Within r2SCAN meta-GGA, Mn7InN2 (space group P4/mmm) is found to have a nearest-neighbour bond length d(Mn–N) of 1.97 Å, a nearest-neighbour Mn–Mn distance of 2.76 Å and a nearest-neighbour bond length d(Mn–In) of 2.85 Å.
Within r2SCAN+U+rVV10, CuRh₂F₁₁ (space group Iba2) is found to have a nearest-neighbour bond length d(Rh–F) of 1.82 Å and a nearest-neighbour bond length d(Cu–F) of 1.89 Å.
Within r2SCAN+U, BiCrO₄ (space group Cmcm) is found to have a nearest-neighbour bond length d(Cr–O) of 1.66 Å and a nearest-neighbour bond length d(Bi–O) of 2.27 Å.
Sr₃AsN (space group Imma) was studied in r2SCAN+rVV10, where its nearest-neighbour bond length d(Sr–N) equals 2.56 Å and its nearest-neighbour bond length d(Sr–As) equals 3.15 Å.
BaSr₁₂Ca₆ (space group R3̄) was studied in r2SCAN meta-GGA, where its nearest-neighbour Sr–Sr distance equals 4.08 Å, its nearest-neighbour bond length d(Sr–Ca) equals 4.11 Å and its nearest-neighbour bond length d(Ba–Sr) equals 4.29 Å.
Within r2SCAN+rVV10, LiSrIn₂Cl₅ (space group Cmc2₁) is found to have a nearest-neighbour bond length d(Li–Cl) of 2.32 Å, a nearest-neighbour bond length d(Sr–Cl) of 2.87 Å and a nearest-neighbour bond length d(In–Cl) of 3.03 Å.
Within r2SCAN meta-GGA, La₄Mg (space group I4/m) is found to have a nearest-neighbour La–La distance of 3.51 Å and a nearest-neighbour bond length d(La–Mg) of 3.56 Å.
PdPt₄Sb (space group P1̄) was studied in r2SCAN meta-GGA, where its nearest-neighbour Pt–Pt distance equals 2.67 Å, its nearest-neighbour bond length d(Pt–Sb) equals 2.68 Å and its nearest-neighbour bond length d(Pd–Sb) equals 2.70 Å.
Within r2SCAN+rVV10, Li₂AmBr₆ (space group P3̄1m) is found to have a nearest-neighbour bond length d(Li–Br) of 2.73 Å and a nearest-neighbour bond length d(Am–Br) of 2.77 Å.
Within r2SCAN meta-GGA, Zr₂TiGa₂ (space group P4/mbm) is found to have a nearest-neighbour Ga–Ga distance of 2.50 Å, a nearest-neighbour bond length d(Zr–Ga) of 2.75 Å and a nearest-neighbour bond length d(Ti–Ga) of 2.80 Å.
Within r2SCAN meta-GGA, VFeGaC (space group P3̄m1) is found to have a nearest-neighbour bond length d(Fe–C) of 1.95 Å, a nearest-neighbour bond length d(V–C) of 2.01 Å and a nearest-neighbour bond length d(Fe–Ga) of 2.60 Å.
Within r2SCAN meta-GGA, Na₅YbNbP₄ (space group Cc) is found to have a nearest-neighbour bond length d(Nb–P) of 2.38 Å, a nearest-neighbour bond length d(Na–P) of 2.81 Å and a nearest-neighbour bond length d(Yb–P) of 2.83 Å.
La₃RuN (space group Pnma) was studied in r2SCAN meta-GGA, where its nearest-neighbour bond length d(La–N) equals 2.56 Å and its nearest-neighbour bond length d(La–Ru) equals 2.77 Å.
Ba₅NiAu (space group C2/c) was studied in r2SCAN meta-GGA, where its nearest-neighbour bond length d(Ba–Ni) equals 2.88 Å and its nearest-neighbour bond length d(Ba–Au) equals 3.17 Å.
MgIrIn₄ (space group Pmma) was studied in r2SCAN meta-GGA, where its nearest-neighbour bond length d(Ir–In) equals 2.64 Å and its nearest-neighbour bond length d(Mg–Ir) equals 2.67 Å.
Within r2SCAN+U, BaV₁₃O₁₈ (space group P1) is found to have a nearest-neighbour bond length d(V–O) of 1.96 Å and a nearest-neighbour bond length d(Ba–O) of 2.94 Å.
Within r2SCAN meta-GGA, Fe₂Ni₅Si (space group Pbam) is found to have a nearest-neighbour bond length d(Ni–Si) of 2.39 Å and a nearest-neighbour bond length d(Fe–Ni) of 2.45 Å.
LaRh₂Ga₅ (space group Immm) was studied in r2SCAN meta-GGA, where its nearest-neighbour bond length d(Rh–Ga) equals 2.36 Å and its nearest-neighbour bond length d(La–Ga) equals 3.35 Å.
V₂FePd₈ (space group C2/m) was studied in r2SCAN meta-GGA, where its nearest-neighbour bond length d(V–Pd) equals 2.65 Å and its nearest-neighbour bond length d(Fe–Pd) equals 2.67 Å.
Within r2SCAN+rVV10, Y₂S₂BrCl (space group Pmm2) is found to have a nearest-neighbour bond length d(Y–Cl) of 2.66 Å, a nearest-neighbour bond length d(Y–S) of 2.71 Å and a nearest-neighbour bond length d(Y–Br) of 2.81 Å.
LiAcOTe (space group P4/nmm) was studied in r2SCAN meta-GGA, where its nearest-neighbour bond length d(Ac–O) equals 2.49 Å and its nearest-neighbour bond length d(Li–Te) equals 2.77 Å.
Within r2SCAN meta-GGA, La₂IrPd (space group Amm2) is found to have a nearest-neighbour bond length d(La–Ir) of 2.96 Å and a nearest-neighbour bond length d(Ir–Pd) of 2.97 Å.
ZrTi₃Zn₄ (space group P4/mmm) was studied in r2SCAN meta-GGA, where its nearest-neighbour bond length d(Ti–Zn) equals 2.70 Å and its nearest-neighbour bond length d(Zr–Zn) equals 2.81 Å.
Within r2SCAN meta-GGA, ScIr₃Ge₇ (space group R3̄c) is found to have a nearest-neighbour bond length d(Ir–Ge) of 2.51 Å and a nearest-neighbour bond length d(Sc–Ir) of 3.16 Å.